Computed values

| formula | symmetry | theory | result |
|---|---|---|---|
| Y2InAs | Cmcm, #63 | r2SCAN+rVV10 | incompressibility 71 GPa |
| VRh6Ga | P4/mmm, #123 | DFT (r2SCAN) | mean Bader charge on vanadium atoms 1.32 e; mean Bader charge on rhodium atoms -0.33 e; mean Bader charge on gallium atoms 0.65 e |